DFT results

Crystal & Method & Depth of the first electron [eV] & Correlation energy U [eV] & Binding energy [eV] \\
\hline
HfO$_{2}$ with an O vacancy on a threefold site next to Ti (Δμ(O) = −1.6 eV) & r²SCAN (Freysoldt) & 1.84 & 0.376 & 0.436 \\